Computed values

With derived from HSE06 and from the Bethe-Salpeter equation (on r2SCAN's bands), we obtain for hexagonal BN a spectral position EX of the lowest singlet exciton based on the HSE06 minimum direct gap and the exciton binding energy of 5.01 eV.